In experiments on ZnTe (F-43m), the hole mass is 0.6 m_e (zincblende). r2SCAN+rVV10 gives zinc telluride (ZnTe) (space group F-43m) a m*_DOS (electrons) of 0.12 m_e, an effective density of states in the conduction band at 300 K of 1e+18 cm^-3, a spacing of the two lowest CBs of 2.78 eV, an effective mass of holes of 0.49 m_e, a hole density-of-states effective mass of 1.5 m_e and a Nv at 300 K of 4.7e+19 cm^-3.
r2SCAN predicts that Fe2 Na3 S4 (space group Pnma) has a m*_DOS (electrons) of 6.5 m_e, an effective density of states in the conduction band at 300 K of 4.1e+20 cm^-3, an energy separation to the next conduction band of the same spin of 0.00 eV, an effective mass of holes of 8.7 m_e, a hole density-of-states effective mass of 10 m_e and a Nv at 300 K of 8.2e+20 cm^-3.